Calculated properties

- cubic InSb(110)/cubic SiGe(110) heterostructure: r²SCAN+rVV10 with HSE06 band edges valence band offset (InSb relative to SiGe) -0.0588 eV, conduction band offset (InSb relative to SiGe) -0.978 eV
- tetragonal AlInP<sub>2</sub>(100) [zincblende (110)]/hexagonal CdS(11-20) heterostructure: r²SCAN+rVV10 with HSE06 band edges valence band offset (AlInP<sub>2</sub> relative to CdS) 0.844 eV, conduction band offset (AlInP<sub>2</sub> relative to CdS) 0.839 eV
- fcc Au(111) on a fluorite-type NiSi<sub>2</sub>(111) substrate: r²SCAN+rVV10 work of separation per unit area 2.25 J m⁻², shortest nearest-neighbor distance across the interface 2.40 Å, Φ(Au) − Φ(NiSi<sub>2</sub>) 0.660 eV
- In0.1875Al0.625Ga0.1875N/GaN on GaN(0001): HSE06 + spin-orbit coupling (remark: this method failed a lab check: barrier for holes) valence band offset (In<sub>0.1875</sub>Al<sub>0.625</sub>Ga<sub>0.1875</sub>N relative to GaN) -0.267 eV
- MgPSe<sub>3</sub>/In2Se3-oct van der Waals heterostructure: r²SCAN+rVV10 with HSE06 band edges conduction band offset (MgPSe<sub>3</sub> relative to In<sub>2</sub>Se<sub>3</sub>-oct) 1.80 eV
- cubic C(110)/rhombohedral Ba<sub>2</sub>BiSbO<sub>6</sub>(10-14) heterostructure: r²SCAN+rVV10 with HSE06 band edges valence band offset (C relative to Ba<sub>2</sub>BiSbO<sub>6</sub>) -0.0542 eV, conduction band offset (C relative to Ba<sub>2</sub>BiSbO<sub>6</sub>) 2.55 eV
- amorphous Zr0.9Ba0.1O1.9 on GaN: r²SCAN with hybrid band edges (remark: a learned potential made the glass; this method failed a lab check: barrier for electrons) CBO (barrier for electrons) 1.46 eV
- tetragonal ZnGeAs<sub>2</sub>(101)/hexagonal MoS<sub>2</sub>(0001) heterostructure: r²SCAN+rVV10 with HSE06 band edges valence band offset (ZnGeAs<sub>2</sub> relative to MoS<sub>2</sub>) 0.715 eV, conduction band offset (ZnGeAs<sub>2</sub> relative to MoS<sub>2</sub>) 0.290 eV
- Sn(100) on PbWO4(101) (scheelite structure): r²SCAN+rVV10 separation between the metal and substrate slabs 2.57 Å
- rhombohedral Bi(0001) on a Heusler Co<sub>2</sub>MnGe(111) substrate: r²SCAN+rVV10 work of separation per unit area 2.61 J m⁻², shortest nearest-neighbor distance across the interface 2.58 Å, Φ(Bi) − Φ(Co<sub>2</sub>MnGe) 0.259 eV
- trigonal CaMg<sub>2</sub>Sb<sub>2</sub>(0001) on an orthorhombic BaB<sub>2</sub>Se<sub>6</sub>(001) substrate: r²SCAN+rVV10 work of separation per unit area 0.456 J m⁻², shortest nearest-neighbor distance across the interface 2.71 Å, interface dipole potential step ΔV -0.548 eV
- tetragonal CuGaS<sub>2</sub>(110) on a cubic ZrO<sub>2</sub>(110) substrate: r²SCAN+rVV10 work of separation per unit area 1.39 J m⁻², shortest nearest-neighbor distance across the interface 1.87 Å, interface dipole potential step ΔV 2.28 eV